Calculated properties

Within optB88-vdW, a neutral N vacancy (next to 6 Zr) in TiZr2N3 in P-3m1 (24-atom cell) is found to have a density of states within about 0.4 eV of the Fermi level of 0.413 states/eV per atom.
hexagonal Ti2InN in P6_3/mmc, no. 194 was studied in WC, where its density of states within about 0.4 eV of the Fermi level equals 0.509 states/eV per atom.
Within PBEsol, an oxygen-for-nitrogen substitution (ON) (site 3 of 3) in orthorhombic Zr6CN5 in Cmmm, no. 65 (10% O-doped) is found to have a density of states within about 0.4 eV of the Fermi level of 0.315 states/eV per atom.
MnP-type palladium monogermanide was studied in PBEsol, where its density of states within about 0.4 eV of the Fermi level equals 0.268 states/eV per atom.
A zirconium-for-niobium substitution (ZrNb) (8-fold site) in monoclinic Nb2W2Mo in Cm, no. 8 (16.7% Zr-doped) was studied in vdW-DF-C09, where its density of states within about 0.4 eV of the Fermi level equals 0.655 states/eV per atom.
B substituting for Ge (site 2 of 2) in R8 Ge in R-3 (1 in 32) was studied in PBE, where its density of states within about 0.4 eV of the Fermi level equals 0.134 states/eV per atom.
Within r2SCAN, cubic Si4C3Ge in P-43m, no. 215 (remark: doubtful) is found to have a density of states within about 0.4 eV of the Fermi level of 0.089 states/eV per atom.
Within PBE, P substituting for O (site 1 of 3) in MoSn3O8 in Cmmm (12.5% P) is found to have a density of states within about 0.4 eV of the Fermi level of 0.163 states/eV per atom.